The (10-10) surface of wurtzite CdS (P63mc) (10.9 Å film) was studied in HSE06@PBE, where its VBM depth below vacuum equals 6.62 eV. When CdS (P63mc) is measured, the ionisation energy is 7.21 eV.
A (110) slab of tetragonal LuNbO<sub>4</sub> (lutetium niobate) (I4<sub>1</sub>/amd) (10.1 Å thick film) was studied in r2SCAN, where its VBM depth below vacuum equals 7.74 eV.
A (110) slab of AlAs (aluminum arsenide) (4.1 Å thick film) was studied in PBE, where its VBM depth below vacuum equals 5.63 eV. Experiment gives AlAs (F-43m) an ionisation energy of 6 eV.
The (11-20) surface of LiAgCl2 (R-3m) (7.4 Å film) was studied in PBE, where its VBM depth below vacuum equals 5.83 eV.
A (001) slab of orthorhombic Sc<sub>2</sub>AlN<sub>3</sub> (Immm) (9.2 Å thick film) was studied in PBE, where its VBM depth below vacuum equals 3.30 eV.
A (0001) slab of 4H-germanium (13.2 Å thick hydrogen-passivated film) was studied in LDA, where its VBM depth below vacuum equals 4.43 eV.
Within PBE, a (11-20) slab of rhombohedral MgCdSe<sub>2</sub> (R3m) (6.5 Å thick film) is found to have a VBM depth below vacuum of 5.85 eV.
A freestanding sheet of PtSSe was studied in PBE (remark: doubtful), where its VBM depth below vacuum equals 6.13 eV.